Simulation summary

Q: What does HISS give for ScPtNiIn (space group #119)?
A: The theoretical band gap is 0.00 eV.